compound  case  method  remark  result
hydroxylated (001) surface of monoclinic ZrO₂ with 7.5 bridging OH groups per nm²  surface O atom (bonded to 2 Zr, and to Si of the adsorbate; level with the adsorbate-free surface's top heavy atom) beside the adsorbed product of the step O-H* + SiMe3(NMe2) → O-SiMe3* + HNMe2, coverage 0.93 × 10¹⁴ cm⁻²  HSE06 ΔSCF on r²SCAN+rVV10 geometries  its lab check passed, but had no case like this; the product may have lower forms  BE(O 1s) relative to E_vac of the surface prior to adsorption (single-line experimental calibration) 535.51 eV; O 1s BE shift from the substrate signal 0.47 eV
clean Al(111)  O atom (bonded to H and C, and to Al of the surface) of intact adsorbed HCOOH, coverage 0.91 × 10¹⁴ cm⁻²  RPBE ΔSCF on r²SCAN+rVV10 geometries  its lab check passed, but had no case like this  binding energy of the O 1s photoemission line (zero at the Fermi level, calibrated using one measured line) 533.23 eV
NH-terminated TiN(111) (1 ML of NH on the sites of the next N layer)  O atom (bonded to Ti of the surface; accepting an H bond from N) of reacted O3 (split into HO2 (with H from the slab, on Ti) and O (on Ti)), coverage 1.08 × 10¹⁴ cm⁻²  RPBE ΔSCF on r²SCAN+rVV10 geometries  its lab check passed, but had no case like this; an idealized termination; other products may be lower  binding energy of the O 1s photoemission line (zero at the Fermi level, calibrated using one measured line) 528.70 eV
am-SiO₂ with a surface OH concentration of 4.1 per nm²  surface O atom (bonded to Si, and to Mo of the adsorbate; level with the adsorbate-free surface's top heavy atom) beside the adsorbed product of the step O-H* + O-MoCl4* → (O)2MoCl3* + HCl (earlier: MoCl5 binds at O-H and loses Cl as HCl), coverage 0.69 × 10¹⁴ cm⁻²  HSE06 ΔSCF on r²SCAN+rVV10 geometries  its lab check passed, but had no case like this; one small patch, and a learned potential made the glass; the surface is metastable, as it has a lower form; the product may have lower forms  BE(O 1s) relative to E_vac of the surface prior to adsorption (single-line experimental calibration) 538.79 eV; O 1s BE shift from the substrate signal 0.62 eV
amorphous Al2O3 between TiN(001) electrodes with 5.2 more O per nm²  O atom (bonded to 4 Al at 1.84 to 2.18 Å; 2.9 Å from the defect's centre; 5.0 Å into the amorphous Al2O3 from the electrode's outer plane) at an O vacancy (2.1 Å into the amorphous Al2O3 from the electrode's outer plane) in a stack  r²SCAN ΔSCF  atoms' shifts narrowly missed their lab check; one small model of the interface; the stack has a lower, rebuilt form; the oxide's binding energies are probably too high  O 1s CEBE (zero at E_F, scale calibrated to one measured line) 532.57 eV
hydroxyl-covered hexagonal La₂O₃(0001) bearing 10.0 OH groups per square nanometer  surface O atom (bonded to 2 La, and to Zr of the adsorbate; 0.1 Å below the adsorbate-free surface's top heavy atom) beside the adsorbed product of the step O-H* + O-Zr(C5H5)(NMe2)2* → (O)2Zr(C5H5)(NMe2)* + HNMe2 (earlier: ZrCp(NMe2)3 binds at O-H and loses NMe2 as HNMe2), coverage 0.83 × 10¹⁴ cm⁻²  PBEsol ΔSCF on r²SCAN+rVV10 geometries  its lab check passed, but had no case like this; one of several forms of this termination; the surface is metastable, as it has a lower form; the product may have lower forms; a little less sure, as it converged slowly  BE(O 1s) relative to E_vac of the surface prior to adsorption (single-line experimental calibration) 532.63 eV
fluorinated anatase TiO₂(101) surface holding 5.2 bridging and 5.2 terminal F per nm²  O atom (in Cl2MoO2; bonded to Mo) of reacted MoO2Cl2 (turned into Cl2FMoO2 (with F from the slab, on F and Ti)), coverage 0.86 × 10¹⁴ cm⁻²  HSE06 ΔSCF on r²SCAN+rVV10 geometries  its lab check passed, but had no case like this; other products may be lower  BE(O 1s) relative to E_vac of the surface prior to adsorption (single-line experimental calibration) 538.83 eV; O 1s BE shift from the substrate signal 1.30 eV
am-InGaZnO₄ with a surface OH concentration of 6.9 per nm²  O atom (in C2H7O3Sn; bonded to C and Sn, and to In of the surface) of the adsorbed product of the step O-Sn(OMe)3* + H2O → O-Sn(OH)(OMe)2* + MeOH (earlier: Sn(OMe)4 monomer binds at O-H and loses OMe as MeOH), coverage 0.86 × 10¹⁴ cm⁻²  PBEsol ΔSCF on r²SCAN+rVV10 geometries  its lab check passed, but had no case like this; one small patch, and a learned potential made the glass; the surface is metastable, as it has a lower form; the product may have lower forms  BE(O 1s) relative to E_vac of the surface prior to adsorption (single-line experimental calibration) 536.58 eV; O 1s BE shift from the substrate signal 1.94 eV
hydroxylated β-Ga₂O₃(010) at a terminal OH coverage of 5.8 nm⁻² and a bridging OH coverage of 5.8 nm⁻²  surface O atom (bonded to H and Ga, and to Sn of the adsorbate; donating an H bond to O; 0.5 Å below the adsorbate-free surface's top heavy atom) beside the adsorbed product of the step O-Sn(NMe2)3* + H2O → O-Sn(NMe2)2(OH)* + HNMe2 (earlier: Sn(NMe2)4 binds at O-H and loses NMe2 as HNMe2), coverage 0.73 × 10¹⁴ cm⁻²  r²SCAN ΔSCF on r²SCAN+rVV10 geometries  its lab check passed, but had no case like this; the product may have lower forms  BE(O 1s) relative to E_vac of the surface prior to adsorption (single-line experimental calibration) 536.82 eV; O 1s BE shift from the substrate signal 1.08 eV; initial-state term of ΔE_B(O 1s) relative to the substrate line 0.49 eV; relaxation contribution to the O 1s chemical shift with respect to the substrate peak 0.59 eV
clean Cu(100)  O atom (bonded to H and C) of intact adsorbed HCOOH, coverage 0.99 × 10¹⁴ cm⁻²  RPBE ΔSCF on r²SCAN+rVV10 geometries  -  binding energy of the O 1s photoemission line (zero at the Fermi level, calibrated using one measured line) 533.65 eV
clean Mo(110)  O atom (bonded to H and C, and to 2 Mo of the surface) of intact adsorbed tBuOH, coverage 0.89 × 10¹⁴ cm⁻²  PBEsol ΔSCF on r²SCAN+rVV10 geometries  its lab check passed, but had no case like this  binding energy of the O 1s photoemission line (zero at the Fermi level, calibrated using one measured line) 533.44 eV
clean (1̄11)-oriented monoclinic HfO₂ surface  O atom (in ClOS; bonded to S, and to Hf of the surface) of reacted SOCl2 (split into ClOS (on Hf and O) and Cl (on Hf)), coverage 0.76 × 10¹⁴ cm⁻²  PBEsol ΔSCF on r²SCAN+rVV10 geometries  its lab check passed, but had no case like this; other products may be lower  BE(O 1s) relative to E_vac of the surface prior to adsorption (single-line experimental calibration) 537.80 eV; O 1s BE shift from the substrate signal 2.15 eV